- Au7Al (Fm-3m): DFT-r2SCAN formation energy -0.08 eV/atom
- Sr3Ge4Si2 (C2/m): DFT-r2SCAN formation energy -0.44 eV/atom
- La2Cu2Al (Immm): DFT-r2SCAN formation energy -0.29 eV/atom
- Sr3Ru4Ga4 (I-43m): DFT-r2SCAN formation energy -0.34 eV/atom
- La2NiGa2 (C2/m): DFT-r2SCAN formation energy -0.58 eV/atom
- Mn3ICl7 (Cm): r2SCAN+U+rVV10 formation energy -1.24 eV/atom
- NbCo4Zn (F-43m): DFT-r2SCAN formation energy -0.03 eV/atom
- V6CrFe (Cmmm): DFT-r2SCAN formation energy -0.03 eV/atom
- Ti2PSe (R3m): DFT-r2SCAN formation energy -1.25 eV/atom
- Rh2PdIn4 (I4/mmm): DFT-r2SCAN formation energy -0.48 eV/atom
- Ta2Cr3Cu (P63/mmc): DFT-r2SCAN formation energy 0.11 eV/atom
- C2H8Cl6CuNZr (P21/c): r2SCAN+rVV10 formation energy -0.91 eV/atom